## YLuO3 in #148, Ti on the Y site, 1 in 6
r2SCAN meta-GGA results
net spin moment of the cell: 1 μB
largest spin moment on one atom: 0.740 μB